V2W (P-3m1), (10-10) slab, 11.0 Å slab
functional: HSE06
vacuum work function: 3.92 eV

GeSeTe (Pmm2), sheet, 1 layer
functional: r2SCAN+rVV10
remark: doubtful
vacuum work function: 4.52 eV

Ca3PdIn3Sn2 (P-62m), (10-10) slab, 19.6 Å slab
functional: HSE03
vacuum work function: 3.48 eV

InBiO2, slab model of the (10-10) surface, around 9 Å in thickness, indices relative to the ordered structure's axes, outermost Bi exchanged for As
functional: HISS+SOC
remark: doubtful
vacuum work function: 4.41 eV

Ta4Pd (Fmmm), (010) slab, 6.7 Å slab
functional: r2SCAN+SOC
vacuum work function: 4.73 eV

UMn4P2 (P42/mnm), (001) slab, 3.6 Å slab
functional: PBEsol
remark: doubtful
vacuum work function: 4.50 eV

TiCo (Pnma), (010) surface, 10.2 Å film
functional: HSE06
vacuum work function: 4.54 eV

AlBiS2 (P2/c), (010) slab, 10.5 Å slab
functional: r2SCAN
vacuum work function: 5.08 eV